DFT results

1. K$_{6}$OI$_{4}$ (space group R$\bar{3}$c): derived from HSE06, and from the study of self-trapping (r2SCAN, with the carrier's self-interaction removed), with any spin-orbit correction theoretical band gap (including any spin-orbit correction) minus the self-trapped hole level depth 1.73 eV
2. Er2B4C (space group Immm), (112) surface: r²SCAN surface energy per unit area 1.66 J m⁻²
3. Er$_{2}$CBi (space group P6$_{3}$/mmc): r²SCAN atomic volume 21.9 A^3/atom
4. BaTm$_{2}$O$_{4}$ (space group Pnma): HSE (remark: 4f levels left out) theoretical direct band gap 4.81 eV